Calculated properties

| compound | space group | method | shear modulus G [GPa] | elastic modulus [GPa] |
|---|---|---|---|---|
| La7In3O2 | Cmmm | r2SCAN | 23 | 62 |
| Ir3Si2 | P-3m1 | r2SCAN | 115 | 302 |
| cubic cesium sodium indium chloride | Fm-3m, No. 225 | r2SCAN+rVV10 | 15 | 38 |
| ErLuNi | Pnma | r2SCAN | 23 | 63 |
| Fe4BSb2 | I4/mcm | r2SCAN | 28 | 76 |
| monoclinic O8 Rb1 Ti5 | Cm, No. 8 | r2SCAN | 43 | 114 |
| YSiO3F | P-62c | r2SCAN | 53 | 142 |
| tetragonal Re2 Sc2 Ta2 W3 | I4mm, No. 107 | r2SCAN+rVV10 | 68 | 183 |
| orthorhombic O4 Pr1 Si1 Te1 Y1 | Pbcm, No. 57 | r2SCAN | 55 | 142 |
| hexagonal Ni3Sn | - | r2SCAN | 74 | 197 |
| tetragonal hafnium silicon telluride | P4/nmm, No. 129 | r2SCAN+D4 | 39 | 93 |
| cubic Ca1 F3 Na3 O1 | Pm-3m, No. 221 | r2SCAN | 42 | 106 |